First-principles data

Within r2SCAN+U, KFe₃Mo₂O₁₁ (potassium iron molybdenum oxide) (No. 150) is found to have a net magnetization μ₀M with unconstrained spin directions of 0.00 T and a net magnetic moment per magnetic atom with unconstrained spin directions of 0.00 Bohr magnetons.